Simulation summary

fluorine-functionalized amorphous HfO₂ at a coverage of 6.7 F/nm², tetrakis(ethylmethylamido)hafnium adsorbed, 1.19 nm² surface unit cell, gas-phase pressure of 10 Pa by transition-state theory on ωB97M-V//r²SCAN+rVV10 (remark: not checked against measurements; crowded by its periodic images; one patch of a glass that a learned potential made; the slab has a lower form) → log10 of the equilibrium fractional coverage of the molecular (non-dissociated) precursor state at 250 °C, ignoring its reactions 0.0
bare TiN(100) surface, ZrCl4 adsorbed on a full inhibitor layer of aniline (bound by aniline → C6H6N* + ½ H2; 4.5 per nm²), less one molecule per cell,, 1.78 nm² surface unit cell, gas-phase pressure of 10 Pa by transition-state theory on optB88-vdW//r²SCAN+rVV10 (remark: not checked against measurements; its electronic state is in doubt; with estimated vibrations) → log10 of the equilibrium fractional coverage of the molecular (non-dissociated) precursor state at 250 °C, ignoring its reactions -0.8